Simulation summary

bare Ru(0001), reaction RuCp2 → C10H9Ru* + H* (by C-H scission; RuCp2 = bis(cyclopentadienyl)ruthenium) at a full inhibitor layer of pyridine (bound by pyridine → pyridine*; 2.5 per nm²), 1.57 nm² cell, gas at 10 Pa
functional: transition-state theory on rev-vdW-DF2//r²SCAN+rVV10
remark: not checked against measurements; assumes that the H is carried off; the inhibitors move aside, over an unknown barrier; with estimated vibrations
log10(net TOF / s⁻¹) at 150 °C, without competing reactions: -7.1
log10(net TOF / s⁻¹) at 250 °C, without competing reactions: -5.8
log10(net TOF / s⁻¹) at 350 °C, without competing reactions: -4.9

amorphous HfO$_{2}$ with 6.7×10¹⁴ OH/cm², reaction O-H* + Ru(tmm)(CO)3 → O-Ru(CO)3(tmm·H)* (Ru(tmm)(CO)3 = tricarbonyl(trimethylenemethane)ruthenium) at a full inhibitor layer of 3-hexyne (bound by hexyne + H* → C6H11*; 2.5 per nm²), 1.19 nm² cell, gas at 10 Pa
functional: transition-state theory on HSE06-D3(BJ)//r²SCAN+rVV10
remark: not checked against measurements; one patch of a glass that a learned potential made; the product can fall back, so it assumes a further step that takes 1 s; with estimated vibrations
log10(net TOF / s⁻¹) at 150 °C, without competing reactions: -29.7
log10(net TOF / s⁻¹) at 250 °C, without competing reactions: -25.1
log10(net TOF / s⁻¹) at 350 °C, without competing reactions: -23.3

amorphous TiO$_{2}$ with 4.1×10¹⁴ OH/cm², reaction Mo(CO)6 → Mo(CO)5* + CO, 1.46 nm² cell, gas at 10 Pa
functional: transition-state theory on HSE06-D3(BJ)//r²SCAN+rVV10
remark: r2SCAN+rVV10 missed its lab check on sticking probabilities; one patch of a glass that a learned potential made
log10(net TOF / s⁻¹) at 150 °C, without competing reactions: -6.5
log10(net TOF / s⁻¹) at 250 °C, without competing reactions: -5.3
log10(net TOF / s⁻¹) at 350 °C, without competing reactions: -4.5
log10(net TOF / s⁻¹) at 450 °C, without competing reactions: -3.9

bare W(110) slab, reaction Hf(NO3)4 → HfN4O12* (with its ring open) at a full inhibitor layer of aniline (bound by aniline → C6H6N* + ½ H2; 2.0 per nm²), less one molecule per cell,, 1.48 nm² cell, gas at 10 Pa
functional: transition-state theory on optB88-vdW//r²SCAN+rVV10
remark: not checked against measurements; an upper limit; other bonds change too; the adsorbed precursor is ionized, so this holds only at about one per cell; with estimated vibrations
log10(net TOF / s⁻¹) at 150 °C, without competing reactions: 4.1
log10(net TOF / s⁻¹) at 250 °C, without competing reactions: 4.0
log10(net TOF / s⁻¹) at 350 °C, without competing reactions: 4.0

clean TiN(100), reaction [C2H2N3]* + Ru(tmm)(CO)3 → [C2H2N3]Ru(tmm)(CO)2* + CO (Ru(tmm)(CO)3 = tricarbonyl(trimethylenemethane)ruthenium) at a full inhibitor layer of 1,2,4-triazole (bound by triazole → C2H2N3* + ½ H2; 5.6 per nm²), 1.78 nm² cell, gas at 10 Pa
functional: transition-state theory on r²SCAN+rVV10
remark: not checked against measurements; its electronic state is in doubt; with estimated vibrations
log10(net TOF / s⁻¹) at 150 °C, without competing reactions: -10.3
log10(net TOF / s⁻¹) at 250 °C, without competing reactions: -8.8
log10(net TOF / s⁻¹) at 350 °C, without competing reactions: -7.7

amorphous SiO2 with 4.1 OH per nm², reaction [C11H19O2]* + Ru(tmm)(CO)3 → [C11H19O2]Ru(tmm)(CO)2* + CO (Ru(tmm)(CO)3 = tricarbonyl(trimethylenemethane)ruthenium) at a full inhibitor layer of 2,2,6,6-tetramethyl-3,5-heptanedione (enol) (bound by Hthd + OH* → C11H19O2* + H2O; 1.4 per nm²), 1.45 nm² cell, gas at 10 Pa
functional: transition-state theory on HSE06-D3(BJ)//r²SCAN+rVV10
remark: not checked against measurements; an unconfirmed saddle; one patch of a glass that a learned potential made; the reference layer relaxed to a lower form; the slab has a lower form; with estimated vibrations
log10(net TOF / s⁻¹) at 150 °C, without competing reactions: -25.8
log10(net TOF / s⁻¹) at 250 °C, without competing reactions: -21.2
log10(net TOF / s⁻¹) at 350 °C, without competing reactions: -18.0

amorphous Al$_{2}$O$_{3}$ with 7.2×10¹⁴ OH/cm², reaction O-H* + Ru(C6H6)(chd) → O-Ru(chd)(C6H6·H)* (Ru(C6H6)(chd) = (benzene)(1,3-cyclohexadiene)ruthenium), 1.11 nm² cell, gas at 10 Pa
functional: transition-state theory on HSE06-D3(BJ)//r²SCAN+rVV10
remark: r2SCAN+rVV10 missed its lab check on sticking probabilities; a lower path may exist; includes a surface proton's move; one patch of a glass that a learned potential made; the product can fall back, so it assumes a further step that takes 1 s; the slab has a lower form; with estimated vibrations
log10(net TOF / s⁻¹) at 150 °C, without competing reactions: -16.4
log10(net TOF / s⁻¹) at 250 °C, without competing reactions: -15.2
log10(net TOF / s⁻¹) at 350 °C, without competing reactions: -15.2
log10(net TOF / s⁻¹) at 450 °C, without competing reactions: -15.2

bare Mo(110) slab, reaction SiMe3(NEt2) → SiMe3* + NEt2* (SiMe3(NEt2) = (diethylamino)trimethylsilane), 1.12 nm² cell, gas at 10 Pa
functional: transition-state theory on r²SCAN+rVV10
remark: this method missed its lab check on sticking probabilities; crowded by its periodic images; with estimated vibrations
log10(net TOF / s⁻¹) at 150 °C, without competing reactions: 4.3
log10(net TOF / s⁻¹) at 250 °C, without competing reactions: 3.4
log10(net TOF / s⁻¹) at 350 °C, without competing reactions: 2.3
log10(net TOF / s⁻¹) at 450 °C, without competing reactions: 1.5

a-Si$_{3}$N$_{4}$ slab terminated by NH$_{2}$ (4.3 nm⁻²) and NH (4.3 nm⁻²), reaction N-H* + MoCl5 → N-MoCl4* + HCl at a full inhibitor layer of benzoic acid (bound by PhCOOH + NH2* → C7H5O2* + NH3; 4.3 per nm²), less one molecule per cell,, 1.16 nm² cell, gas at 10 Pa
functional: transition-state theory on optB88-vdW//r²SCAN+rVV10
remark: not checked against measurements; its edge-sharing tetrahedra may be unusually reactive; one patch of a glass that a learned potential made; the slab has a lower form; with estimated vibrations
log10(net TOF / s⁻¹) at 250 °C, without competing reactions: -14.3
log10(net TOF / s⁻¹) at 400 °C, without competing reactions: -11.6
log10(net TOF / s⁻¹) at 550 °C, without competing reactions: -9.8

bare Cu(111) slab, reaction [C2H5S]* + Ru(EtCp)2 → EtCp* + [C2H5S]Ru(EtCp) (Ru(EtCp)2 = bis(ethylcyclopentadienyl)ruthenium) at a full inhibitor layer of ethanethiol (bound by EtSH → C2H5S* + ½ H2; 6.1 per nm²), 1.48 nm² cell, gas at 10 Pa
functional: transition-state theory on r²SCAN+rVV10
remark: not checked against measurements; a higher saddle may lie on the way; a surface atom is drawn up, over an unknown barrier; an inhibitor lifts off the surface, over an unknown barrier; from a constrained structure, not a true saddle; with estimated vibrations
log10(net TOF / s⁻¹) at 150 °C, without competing reactions: -48.6
log10(net TOF / s⁻¹) at 250 °C, without competing reactions: -38.6
log10(net TOF / s⁻¹) at 350 °C, without competing reactions: -31.9

bare Pt(111) slab, reaction Ru(tmm)(CO)3 → C7H5O3Ru* + H* (by C-H scission; Ru(tmm)(CO)3 = tricarbonyl(trimethylenemethane)ruthenium) at a full inhibitor layer of trimethoxy(propyl)silane (bound by Si(nPr)(OMe)3 → SiC6H15O3* + ½ H2; 1.8 per nm²), 1.67 nm² cell, gas at 10 Pa
functional: transition-state theory on rev-vdW-DF2//r²SCAN+rVV10
remark: not checked against measurements; an unconfirmed saddle; assumes that the H is carried off; with estimated vibrations
log10(net TOF / s⁻¹) at 150 °C, without competing reactions: -16.0
log10(net TOF / s⁻¹) at 250 °C, without competing reactions: -13.4
log10(net TOF / s⁻¹) at 350 °C, without competing reactions: -11.5

bare C54-TiSi2(001), reaction Ru(tmm)(CO)3 → Ru(tmm)(CO)2* + CO* (Ru(tmm)(CO)3 = tricarbonyl(trimethylenemethane)ruthenium) at a full inhibitor layer of acetylacetone (enol) (bound by Hacac → C5H7O2* + H*; 2.6 per nm²), less one molecule per cell,, 1.57 nm² cell, gas at 10 Pa
functional: transition-state theory on optB88-vdW//r²SCAN+rVV10
remark: not checked against measurements; from a constrained structure, not a true saddle; other bonds change too; the inhibitors move aside, over an unknown barrier; the product can fall back, so it assumes a further step that takes 1 s; the slab has a lower form; with estimated vibrations
log10(net TOF / s⁻¹) at 150 °C, without competing reactions: 4.2
log10(net TOF / s⁻¹) at 250 °C, without competing reactions: 3.8
log10(net TOF / s⁻¹) at 350 °C, without competing reactions: 1.2

hydroxylated monoclinic ZrO$_{2}$ ($\bar{1}$11) surface with a bridging OH density of 4.5 nm⁻², reaction O-H* + Ru(chd)(CO)3 → O-Ru(CO)3(chd·H)* (Ru(chd)(CO)3 = tricarbonyl(1,3-cyclohexadiene)ruthenium), 1.33 nm² cell, gas at 10 Pa
functional: transition-state theory on r²SCAN+rVV10
remark: this method missed its lab check on sticking probabilities; a lower path may exist; the product can fall back, so it assumes a further step that takes 1 s; with estimated vibrations
log10(net TOF / s⁻¹) at 150 °C, without competing reactions: -18.2
log10(net TOF / s⁻¹) at 250 °C, without competing reactions: -15.3
log10(net TOF / s⁻¹) at 350 °C, without competing reactions: -13.7
log10(net TOF / s⁻¹) at 450 °C, without competing reactions: -13.8

(110)-oriented silicon terminated with one hydrogen per topmost surface atom, reaction Si-H* + MoO2Cl2 → Si-Cl* + MoHO2Cl, 1.25 nm² cell, gas at 10 Pa
functional: transition-state theory on rev-vdW-DF2//r²SCAN+rVV10
remark: this method missed its lab check on sticking probabilities; with estimated vibrations
log10(net TOF / s⁻¹) at 150 °C, without competing reactions: -12.6
log10(net TOF / s⁻¹) at 250 °C, without competing reactions: -10.3
log10(net TOF / s⁻¹) at 350 °C, without competing reactions: -8.7
log10(net TOF / s⁻¹) at 450 °C, without competing reactions: -7.5

AlN(0001) with every outermost Al atom capped by NH$_{2}$ or NH$_{3}$ in a 3:1 ratio, after MoOCl$_{4}$ reacts at N-H* to give N-MoOCl$_{3}$* and HCl, reaction MoOCl3* + H2 → MoHCl3(OH)*, 1.00 nm² cell, gas at 10 Pa
functional: transition-state theory on HSE06-D3(BJ)//r²SCAN+rVV10
remark: not checked against measurements; the polar slab has an unscreened field; the precursor's own reaction is doubtful; the product can fall back, so it assumes a further step that takes 1 s; the reference surface relaxed to a lower form; with estimated vibrations
log10(net TOF / s⁻¹) at 150 °C, without competing reactions: -22.4
log10(net TOF / s⁻¹) at 250 °C, without competing reactions: -17.6
log10(net TOF / s⁻¹) at 350 °C, without competing reactions: -15.2
log10(net TOF / s⁻¹) at 450 °C, without competing reactions: -14.6